[r²SCAN+rVV10] SiH2I2 adsorbed on the clean, buckled-dimer Ge(100)-p(2×2) surface, coverage 0.78 per nm², reacted: split into SiH2I (on Ge) and I (on Ge), 1 I-Si bond opened: shortest bond from adsorbate I to surface Ge = 2.58 Å, shortest bond from adsorbate Si to surface Ge = 2.38 Å